Computed values

rev-vdW-DF2 run on SiH3SiHSiH3* → SiH3SiH* + SiH3* step on the ScSi(010) slab with Sc and Si in its terminating layer (bulk axis order c < a < b) finished: d_TS(Si–Si) of the breaking bond = 2.54 angstrom, absolute value of the transition-state imaginary frequency, frozen slab = 60 cm^-1, net Bader charge on the adsorbate in the activated complex = -1.48 e, ZPE difference between transition state and initial state = -0.08 eV